Calculated properties

compound & space group & case & method & remark & result \\
\hline
(110)-oriented tetragonal Ni2PtFe3 surface & P4/mmm & 3.6 Å thick film & DFT-LDA & - & DOS near EF (about ±0.2 eV) 1.159 states/eV per atom; highest spin moment of any atom 3.108 μ_B \\
(010)-oriented orthorhombic Pt3FeV2 surface & Cmmm & 5.7 Å thick film & HISS & not the ground state & DOS near EF (about ±0.2 eV) 0.388 states/eV per atom; spin polarization near EF 2.80 %; highest spin moment of any atom 3.529 μ_B \\
Co2NbMg & - & (110)-oriented film, roughly 11 Å in thickness, outermost Mg sites occupied by Ag & HSEsol & - & DOS near EF (about ±0.2 eV) 0.498 states/eV per atom \\
(110)-oriented cubic ZnYMgCa surface & F-43m & 10.4 Å thick film & AM05 & - & DOS near EF (about ±0.2 eV) 0.866 states/eV per atom \\
(001)-oriented cubic Nb4SbSe8 surface & F-43m & 10.6 Å thick film & vdW-DF2 & - & DOS near EF (about ±0.2 eV) 0.493 states/eV per atom \\
(0001)-oriented hexagonal Mn surface & P63/mmc & 15.9 Å thick film & DFT-LDA & - & DOS near EF (about ±0.2 eV) 1.190 states/eV per atom \\
(10-10)-oriented hexagonal Al3PdZr2 surface & P63/mmc & 4.6 Å thick film & DFT (PBEsol) & - & DOS near EF (about ±0.2 eV) 1.081 states/eV per atom \\
LaY4 & R-3m & - & r2SCAN meta-GGA & - & DOS near EF (about ±0.2 eV) 1.525 states/eV per atom \\
Co8In & I4/mmm & (001) surface, 3.6 Å film & HSE06 hybrid DFT & doubtful: the cells may be in different spin or electronic states, so their differences needn't come from the stated change & DOS near EF (about ±0.2 eV) 0.244 states/eV per atom; spin polarization near EF 4.09 %; highest spin moment of any atom 2.120 μ_B \\
Ni2In-type NiFeGe & - & - & N12 & not the ground state & DOS near EF (about ±0.2 eV) 1.135 states/eV per atom; spin polarization near EF -55.16 %; highest spin moment of any atom 2.107 μ_B \\
Zr2CS MAX phase & P63/mmc & (11-20) surface, 5.1 Å film & r2SCAN meta-GGA & - & DOS near EF (about ±0.2 eV) 0.455 states/eV per atom \\
PrTlTe2 & R-3m & - & HLE17 & - & DOS near EF (about ±0.2 eV) 1.062 states/eV per atom; average Fermi velocity 2.102 10⁵ m/s; spin polarization near EF 64.82 %; highest spin moment of any atom 2.457 μ_B \\
(111)-oriented cubic Ir3Ru surface & Pm-3m & 6.6 Å thick film & TM & - & DOS near EF (about ±0.2 eV) 1.266 states/eV per atom \\
tetragonal Ir5Ti4Sc & P4/mmm & - & HSE06 hybrid DFT & - & DOS near EF (about ±0.2 eV) 0.502 states/eV per atom \\
(110)-oriented tetragonal Ga2Mg surface & I4/mmm & 8.6 Å thick film & PBEsol+D3(BJ) & - & DOS near EF (about ±0.2 eV) 0.395 states/eV per atom \\
SnNi & - & (11-20)-oriented film, roughly 14 Å in thickness, outermost Sn sites occupied by Sb & r2SCAN-L & doubtful & DOS near EF (about ±0.2 eV) 0.621 states/eV per atom \\
GaZn2Y3 & - & (110)-oriented film, roughly 8 Å in thickness, outermost Ga sites occupied by In & DFT (PBEsol) & - & DOS near EF (about ±0.2 eV) 0.817 states/eV per atom \\
PtAuCuIn & I-4m2 & (100) surface, 6.0 Å film & r2SCAN meta-GGA & doubtful & DOS near EF (about ±0.2 eV) 0.425 states/eV per atom \\
tetragonal Rh2YB2C & I4/mmm & - & HSEsol & - & DOS near EF (about ±0.2 eV) 0.216 states/eV per atom \\
Co3NiCu3 & R3m & (11-20) surface, 3.7 Å film & r2SCAN meta-GGA & - & DOS near EF (about ±0.2 eV) 0.696 states/eV per atom; spin polarization near EF -46.30 %; highest spin moment of any atom 2.104 μ_B \\
(010)-oriented orthorhombic SnZnSc surface & Pnma & 4.3 Å thick film & HSE06 hybrid DFT & - & DOS near EF (about ±0.2 eV) 0.717 states/eV per atom \\
(110)-oriented tetragonal Mn5V4Nb surface & P4/mmm & 6.1 Å thick film & r2SCAN meta-GGA & doubtful & DOS near EF (about ±0.2 eV) 0.779 states/eV per atom; spin polarization near EF -15.66 %; highest spin moment of any atom 3.179 μ_B \\
(110)-oriented tetragonal Ni5Cr surface & P4/mmm & 5.2 Å thick film & PBEsol+SOC & doubtful & DOS near EF (about ±0.2 eV) 1.700 states/eV per atom; highest spin moment of any atom 2.383 μ_B; maximum on-site orbital magnetic moment (absolute value) 0.088 μ_B \\
(11-20)-oriented hexagonal close-packed Ni surface & - & 7.3 Å thick film & r2SCAN meta-GGA & - & DOS near EF (about ±0.2 eV) 1.106 states/eV per atom; spin polarization near EF -78.73 %; highest spin moment of any atom 0.883 μ_B \\
(100)-oriented tetragonal WTa2ZrC4 surface & I-4m2 & 4.5 Å thick film & r2SCAN meta-GGA & doubtful & DOS near EF (about ±0.2 eV) 0.301 states/eV per atom \\
(11-20)-oriented rhombohedral Sc2PBi surface & R-3m & 9.5 Å thick film & DFT (PBEsol) & - & DOS near EF (about ±0.2 eV) 0.736 states/eV per atom \\
V2W & - & (10-10) film, about 11 Å thick ({211} on the underlying cubic axes) & MS-PBEl & - & DOS near EF (about ±0.2 eV) 1.226 states/eV per atom \\
(001)-oriented orthorhombic Sn2CuAu2Ni surface & Immm & 12.7 Å thick film & SCAN+rVV10 & doubtful & DOS near EF (about ±0.2 eV) 0.538 states/eV per atom \\
Y2Pd4Sn & R-3m & (10-11) surface, 3.9 Å film & r2SCAN meta-GGA & - & DOS near EF (about ±0.2 eV) 0.507 states/eV per atom \\
RhPt2Ge4 & C2/m & (010) surface, 6.7 Å film & r2SCAN meta-GGA & - & DOS near EF (about ±0.2 eV) 0.436 states/eV per atom \\
tetragonal Hf2Ge & I4/mcm & - & MS-B86bl & - & DOS near EF (about ±0.2 eV) 0.401 states/eV per atom \\
(100)-oriented tetragonal Nb2CaSrO6 surface & I-42m & 8.4 Å thick film & HSE06 hybrid DFT & - & DOS near EF (about ±0.2 eV) 0.315 states/eV per atom \\